Calculated properties

CdHgSeS [#9] / DFT (r2SCAN) / ΔHf -0.50 eV atom⁻¹
La12Ni6Zn [Im-3], (100) surface, no spin / DFT (r2SCAN) / work function Φ 2.86 eV
Co3FeZr2(0001) surface [#166] / DFT (r2SCAN) / surface formation energy 2.34 J/m^2
HgMg4S5(001) surface [#87] / DFT (r2SCAN) / surface formation energy 0.44 J/m^2
Zn4Ni3 [#176] / DFT (r2SCAN) / magnetic moment 0.00 μ_B/atom
Y2GeP [#63] / r²SCAN, quasi-harmonic to first order / coefficient of linear thermal expansion parallel to c at 300 K from DFT with the r2SCAN functional 16.7 ×10⁻⁶ K⁻¹
Ba3BO3P [#194] / r²SCAN+rVV10 / magnetic moment 0.00 μ_B/atom
Fe2Co3 [I4/mmm], (103) surface / DFT (r2SCAN) / surface formation energy 2.92 J/m^2